Computed values

compound	symmetry	system	method	longest Be bond length in the first coordination shell [Å]	lattice strain perpendicular to the (001) planes [%]
Li2BeSiTe4	P1	+1.5% biaxial strain in the (001) plane	PBEsol	2.452	-1.328